When N_C–O_C in 4H-SiC (4H polytype, charge -1, on the C site with 4 Si at 1.89 Å and the C site with 4 Si at 1.88 to 1.90 Å, atom: N with 3 Si at 1.74 to 1.79 Å, part of the defect) is calculated with DFT (r2SCAN), the ground-state q_Bader(N) is -2.27 e.